Formula, Method, Result
Σ5(210) grain boundary in Cu with a vacancy at the loose site, PET-MAD (a learned potential), GB segregation energy E_seg per defect -1.12 eV; volume expansion per unit boundary area 0.230 Å
Mo Σ3(111) grain boundary with a vacancy at the loose site, PET-MAD (a learned potential), GB segregation energy E_seg per defect -2.64 eV; E_GB 1.81 J/m2; volume expansion per unit boundary area 0.201 Å
C-decorated Ru (10-12) grain boundary (interstitial site 2 + tight substitutional site), "r2SCAN (relaxing)", GB segregation energy E_seg per defect -0.51 eV; volume expansion per unit boundary area 0.790 Å; specific resistance γ_R 0.8664 fΩ m²
"sulfur-decorated Σ5(310) grain boundary of molybdenum (solute in interstice 1, 2-fold supercell)", r2SCAN meta-GGA, GB segregation energy E_seg per defect -2.85 eV; volume expansion per unit boundary area 0.561 Å; specific resistance γ_R 0.8959 fΩ m²
(10-14) GB in Ru (configuration 2) with the two Ru atoms at the expanded and compressed sites removed, PET-MAD (a learned potential), GB segregation energy E_seg per defect -1.97 eV; E_GB 1.91 J/m2; volume expansion per unit boundary area 0.221 Å
Σ3 twist (110) grain boundary in Mo with O in hole 1 and O in hole 2 and O for its roomy atom, PET-MAD (a learned potential), GB segregation energy E_seg per defect -2.37 eV; volume expansion per unit boundary area 1.10 Å
Σ27(115) grain boundary in Cu with C in hole 1 and S for its roomy atom and its tight atom taken out, "PET-MAD (a learned potential, grain ang: 18, relaxed ang: 13)", GB segregation energy E_seg per defect -0.397 eV; E_GB 0.775 J/m2; volume expansion per unit boundary area 1.74 Å
"Σ17(530) Cu grain boundary co-doped with C (interstitial, site 2) and O (substitutional, tight site)", PET-MAD (a learned potential), GB segregation energy E_seg per defect -0.803 eV; E_GB 0.215 J/m2; volume expansion per unit boundary area 0.512 Å
S-doped Ir Σ9(221) grain boundary (interstitial positions 1 and 2 both occupied), PET-MAD (a learned potential), GB segregation energy E_seg per defect -1.90 eV; volume expansion per unit boundary area 1.60 Å
W Σ3(112) GB with interstitial N (site 1) and substitutional S (large-volume site) in a 2× supercell, PET-MAD (a learned potential), GB segregation energy E_seg per defect -1.67 eV; volume expansion per unit boundary area 0.925 Å
a Σ3 twist (110) grain boundary in W with F in hole 1 and Si for its roomy atom, PET-MAD (a learned potential), GB segregation energy E_seg per defect -1.33 eV; volume expansion per unit boundary area 1.14 Å
Σ11(113) GB in Cu with interstitial C at site 1 and substitutional C at the expanded site (2× supercell), "r2SCAN (relaxing)", GB segregation energy E_seg per defect -0.866 eV; E_GB -0.949 J/m2; volume expansion per unit boundary area 0.838 Å; specific resistance γ_R 0.8591 fΩ m²